Cd3Zn5S6Te2 in #156, P replacing S (P_S) (site 2 of 6), 1/18 substitution by DFT (LDA) (remark: doubtful: it includes the strain energy of another functional's geometry) → substitution energy 2.03 eV
Ba4N2F in R-3m, As substituting for N, 1 in 8 by vdW-DF3-opt2 (remark: doubtful: it includes the strain energy of another functional's geometry) → substitution energy 0.22 eV
cubic dimagnesium germanide, Br replacing Ge (Br_Ge), 1/16 substitution by optB88-vdW (remark: doubtful: it includes the strain energy of another functional's geometry) → substitution energy 1.02 eV
TaNb3As2P2 in #1, Mo replacing Nb (Mo_Nb) (next to 2 As and 4 P), 1/9 substitution by vdW-DF-cx (remark: doubtful: it includes the strain energy of another functional's geometry) → substitution energy 0.89 eV